r²SCAN-D4//PBE0-D3(BJ) run on gaseous VF finished: energy of the broken-symmetry triplet relative to the quintet = 81.8 kJ/mol